First-principles data

Crystal; Space group; Theory; Total magnetic moment per atom [μB/atom]
AgCu₂AsS₄; I4̄, no. 82; DFT-r2SCAN; 0.00